{"compound": "Ag3SiTe4", "space_group": "I-42m, No. 121", "system": "Br_Te center, 1 out of 16", "method": "DFT (PBEsol)", "substitution energy E_sub [eV]": -0.58}
{"compound": "ordered Ga0.2Al0.8As0.6Sb0.4", "space_group": "I-4m2, No. 119", "method": "PET-MAD-S 1.6 (machine-learned potential)", "Hill-averaged shear modulus G_H [GPa]": 34.09, "Hill Young's modulus E_H [GPa]": 86.01, "c11 [GPa]": 110.8, "c12 [GPa]": 24.00, "c13 [GPa]": 44.67, "c33 [GPa]": 92.39}